Computed values

Task: estimate the r²SCAN with a full core hole result for an O atom (neighbours Ga at 1.88 Å (which has 4 O), Ga at 2.01 Å (5 O), Zn at 2.08 Å (5 O), In at 2.19 Å (6 O)) in a-InGaZnO4 (defect-free, melt-quenched sample 6, broadened by 1 eV, energy scale aligned to the experimental peak of ZnO) (remark: such values missed their lab check; a learned potential made the glass).
Answer: onset of the O K-edge absorption (where the cross-section reaches 0.25 Mb) 532.54 eV, centroid of the O K-edge absorption (over 528 to 548 eV) 538.96 eV, peak energy of the O K-edge absorption (1st of 2 peaks) 534.1 eV and peak energy of the O K-edge absorption (2nd of 2 peaks) 539.0 eV